DFT results

isolated neutral S–Hg atom pair, ΔE = E_pair − ΣE_atom, lowest electronic state identified / scalar-relativistic ωB97M-V (remark: not checked against measurements) / interaction energy at a separation of 2.2 Å -0.516 eV / interaction energy at a separation of 2.4 Å -0.450 eV
the gas-phase dissociation Hf(EtCp)(NMe2)2 → Hf(NMe2)2 + EtCp / ωB97M-V//ωB97X-D3(BJ) (remark: not checked against measurements) / BDE at 0 K 4.18 eV
a-In–Ga–Zn–O with cation ratio In:Ga:Zn = 1:3:6, O atom (bonded to 1 In and 2 Ga; to 1 In, 2 Ga and 1 Zn without the defect; 3.49 Å from the defect) at an O vacancy (charge +2; the missing O was bonded to 1 Ga and 3 Zn; nearest metals Ga at 2.1 Å, Zn at 2.4 Å, Zn at 2.4 Å, Zn at 2.6 Å and Zn at 2.9 Å) / LAK on r²SCAN geometries (remark: such values missed their lab check; a learned potential made the glass; includes a lasting rearrangement of the glass) / ¹⁷O quadrupole coupling C_Q (eQV_zz/h) 4.77 MHz
reaction Ti(N(CH3)2)3(Cp)* + H* → Ti(N(CH3)2)2(Cp)* + HN(CH3)2* on Si-terminated C49-TiSi2(021) (axes a < c < b) / harmonic transition-state theory on optB88-vdW//rev-vdW-DF2 (remark: the same calculation in rev-vdW-DF2 missed its lab check on barriers; the saddle is only one stage's, and another may be higher; DFT didn't follow the whole path) / log10 k_fwd (s⁻¹ per site, unit coverages) at 200 °C -1.0 / log10 k_fwd (s⁻¹ per site, unit coverages) at 300 °C 1.4 / log10 k_fwd (s⁻¹ per site, unit coverages) at 400 °C 3.1 / log₁₀(k_−1/s⁻¹), reverse step, per site with θ = 1 for each reacting adsorbate, T = 300 °C -4.1
Y2BiO2 (I4/mmm), r2SCAN structure / PBEsol + Boltzmann transport with a constant mean free path (remark: not checked against measurements) / transverse orbital magnetoresistance Δρ/ρ at Bλ = 100 T nm (averaged over three axes) 0.48 % / transverse orbital magnetoresistance Δρ/ρ at Bλ = 1000 T nm (averaged over three axes) 21 % / longitudinal orbital MR (three-axis average, field × mean free path = 100 T nm) 0.19 % / longitudinal orbital MR (three-axis average, field × mean free path = 1000 T nm) 5.8 %
BH2 on Mo(110) with 8.0 preadsorbed O atoms per nm², lateral cell area: 1.12 nm² / rev-vdW-DF2 / total net Bader charge summed over the adsorbate atoms -0.55 e / work function change upon adsorption, ΔΦ 0.03 eV / highest harmonic vibrational frequency of the adsorbate 2457 cm⁻¹
bare Pt(111), one impact of a neutral 6.8 eV Xe atom, incident at 45° from the normal, on a line that passes 1.09 Å from Pt at the top and 1.00 Å from Pt at the top, slab at 0 K / r²SCAN molecular dynamics (remark: not checked against measurements; one trajectory, not a mean) / kinetic energy retained by the reflected xenon 3.59 eV / fraction of incident energy retained by the reflected Xe 52.8 % / exit angle of the scattered Xe from the surface normal 55 deg / angle between the incident and final velocities of the scattered Xe 82 deg
capture of a free electron by vapor-phase Rh(SiH3)(CO)2 with dissociation to Rh(CO)2⁻ + SiH3 / B2GP-PLYP-D3(BJ)//ωB97X-D3(BJ) (remark: not checked against measurements) / thermochemical threshold Eth(0 K) 0.51 eV
decomposition of surface-bound NC(O)O to surface-bound CO2 and nitrogen adatom on Cu(111) / harmonic transition-state theory on optB88-vdW//rev-vdW-DF2 (remark: the same calculation in rev-vdW-DF2 missed its lab check on barriers) / log10 k_fwd (s⁻¹) at 200 °C 8.3 / log10 k_fwd (s⁻¹) at 300 °C 9.3 / log10 k_fwd (s⁻¹) at 400 °C 9.9 / log₁₀(k_−1/s⁻¹), reverse step, per site with θ = 1 for each reacting adsorbate, T = 300 °C 9.2
LiRuIn2 (Fm-3m) / RPBE + Boltzmann transport with electron-phonon scattering (remark: the same calculation in r2SCAN missed its lab check on Hall coefficients for a constant mean free path) / ordinary RH at 295 K (low-field limit, negative if electron-like) 0.462 ×10⁻¹⁰ m³/C / phonon-limited Hall mobility μH at 295 K 3.9 cm²/(V s)
interstitial H in amorphous InGaZnO4 of low density (5.53 g/cm³), charge -1, with H bonded to In at 1.84 Å, In at 2.22 Å, and 2.64 Å from the nearest O / r2SCAN (remark: a learned potential made the glass; this method's wavenumbers just missed their lab check) / harmonic ν_max of H 1412 cm⁻¹ / net atomic charge of H from Bader analysis -0.46 e
a 3-atom Mo cluster on θ-TaN(0001), with a full layer of NH in the places of the next N, unreacted with the surface / r²SCAN+rVV10 (remark: this method missed its lab check; rests on an intact structure that is metastable against reacting with the surface; the slab's magnetism may be an artefact; an idealized termination) / energy of the heaped or upright form less the flat-lying form -2.05 eV